Calculated properties

a single Ti adatom at an A step (with a square microfacet) of Rh(111) was studied in transition-state theory on r²SCAN+rVV10 with PBEsol's prefactor (remark: this method missed its lab check on barriers; the slab's magnetism may be an artefact), where its rate per path of descending the step by a hop (25 °C) equals 1.1 s⁻¹, its rate per path of descending the step by a hop (100 °C) equals 340 s⁻¹, its rate per path of descending the step by a hop (250 °C) equals 230000 s⁻¹ and its rate per path of descending the step by a hop (400 °C) equals 8.6e+06 s⁻¹.
the reaction Ru(PhEt)(chd)* → Ru(cyclo[CH2CHCHCHCHCH])(PhEt)* + H* on Ru(10-15) precovered with 11.8 H per nm² (1.69 nm² cell, PhEt: ethylbenzene, chd: 1,3-cyclohexadiene) was studied in harmonic transition-state theory on r²SCAN+rVV10//rev-vdW-DF2 (remark: the same calculation in rev-vdW-DF2 missed its lab check on clean surfaces' barriers; an adsorbate's ring lies on the surface, and has nearly left its metal; the barrier may be too low, as DFT didn't follow the whole path; may be too fast, as any rise to the separated fragments isn't counted), where its log10 of the forward rate constant in s⁻¹ (200 °C) equals 9.1, its log10 of the forward rate constant in s⁻¹ (300 °C) equals 9.7 and its log10 of the forward rate constant in s⁻¹ (400 °C) equals 10.2.
the reaction Ni(CH2CHCH2)(Cp)* → Ni(CH2CCH2)(Cp)* + H* on Ni-terminated δ-Ni2Si(100) (axes b < a < c) precovered with 5.7 CH3 per nm² (1.05 nm² cell) was studied in r²SCAN+rVV10//rev-vdW-DF2 (remark: the same calculation in rev-vdW-DF2 missed its lab check on clean surfaces' barriers; the layer rearranges into a higher form than its reference, and a lower one may exist; any barrier to entering the layer is left out), where its energy of the transition state relative to the gas-phase reactant equals 0.04 eV.
Within r2SCAN meta-GGA, the 11 non-hydroxyl O atoms (those within 4 Å of the defect) at interstitial H (charge -1; as a hydroxyl; nearest metals Ga at 2.3 Å, Zn at 2.5 Å, Zn at 2.8 Å, Ga at 2.9 Å and In at 2.9 Å) in amorphous In-Ga-Zn oxide (In:Ga:Zn = 2:3:1) (remark: not checked against measurements; a learned potential made the glass; it may ionize in a larger cell; metals trap two of the electrons, and in HSE06 such forms are almost never as stable as charge +1; without the cell's charged background, about 0.2 eV higher per unit of positive charge) is found to have a mean initial-state O 1s binding-energy shift (relative to the same atoms without the defect) of -0.09 eV.
Within ωB97X-D3(BJ), the reactant complex of the gas-phase protolysis Rh(acac)(cod) + CH3CH(CH3)OH → Rh(CH3CH(CH3)O)(cod) + Hacac (singlet; Hacac: acetylacetone (enol), acac: acetylacetonate, cod: 1,5-cyclooctadiene) is found to have a Rh-O distance (bond that the reaction breaks) of 2.05 Å, a Rh-O Mayer bond order (bond that the reaction breaks) of 0.68, a H-O distance (bond that the reaction breaks) of 0.97 Å, a H-O Mayer bond order (bond that the reaction breaks) of 0.94, a Rh-O distance (bond that the reaction forms) of 3.91 Å and a Rh-O Mayer bond order (bond that the reaction forms) of 0.00.
Zn on C's site in HfC in Fm-3m was studied in r2SCAN meta-GGA (remark: not checked against measurements), where its solution energy (against bulk Zn and diamond) equals 3.99 eV.
Within rev-vdW-DF2 on r²SCAN+rVV10 geometries, one He atom in a-SiOₓ (x = 1.75, Si40O70 model) (at one cell's bottleneck, in a ring of 7 Si and 7 O atoms, centred 2.07 Å from the nearest atom of the undisturbed glass, closest contact He to O 2.28 Å) (remark: not checked against measurements; the glass is a bond-switching model) is found to have a barrier to permeation (highest point of the easiest path through the glass, relative to the free gas) of 0.46 eV.
Os_Zn in zinc oxide (ZnO) (net spin 1 μB at charge +3 and 0 μB at charge +2) was studied in HISS (remark: such barriers missed their lab check, and real ones can be far lower), where its classical capture barrier from the configuration-coordinate curves (electron capture at charge +3) equals 0.36 eV, its Marcus capture barrier (electron capture at charge +3) equals 0.38 eV and its Marcus capture barrier (hole capture at charge +2) equals 0.03 eV.
the gas-phase oxidative addition Pt(CH3)2(CO)2 + HBr → PtH(CH3)2Br(CO)2 was studied in transition-state theory with Eckart tunneling on PBE0-D3(BJ)//ωB97X-D3(BJ) (remark: the same calculation in ωB97M-V missed its lab check on rates; may be far slower at low pressure), where its log10 of the rate constant in cm³ molecule⁻¹ s⁻¹ (100 °C, high-pressure limit) equals -27.3, its log10 of the rate constant in cm³ molecule⁻¹ s⁻¹ (200 °C, high-pressure limit) equals -24.3, its log10 of the rate constant in cm³ molecule⁻¹ s⁻¹ (300 °C, high-pressure limit) equals -22.3 and its log10 of the rate constant in cm³ molecule⁻¹ s⁻¹ (400 °C, high-pressure limit) equals -20.9.
Within LAK on r²SCAN geometries, heavily doped InGaZnO4 (R3m) in which 3.1×10²¹ antimony atoms per cm³ replace 25% of the zinc atoms (crystal with Ga and Zn in separate layers, periodic array of neutral dopants, at the undoped r2SCAN lattice, site symmetry 1, no spin-orbit coupling) (remark: the same calculation in HSE06 missed its lab check; the host is distorted throughout the cell; another form is close in energy, and other methods may prefer it) is found to have a rise of the absorption edge (undoped host with as many electrons in rigid bands) of 1.960 eV, an optical effective mass (undoped host with as many electrons in rigid bands) of 0.646 m_e and a unscreened plasma energy (undoped host with as many electrons in rigid bands) of 2.56 eV.
Within B3LYP-D4/C-PCM, the intermediate in the aqueous oxidation of the Si-Si bond of Si(SiH3)(OH)2-SiH3 (a cluster model of silicon) by HO2⁻ (6 further explicit waters, etchant at 1 mol/L, multistep oxidation; at this point: adduct) is found to have a Si-Si distance (bond to the leaving group) of 2.389 Å.
O interstitial near the SiO2–Si(111) interface (2.8 Å into the Si from interface 1, bonded to 2 Si at charge 0, Fermi level at the VBM of Si, against O2 molecules) was studied in HSE06 hybrid DFT (remark: one site in one model; not checked against measurements), where its formation energy (charge 0) equals -2.83 eV.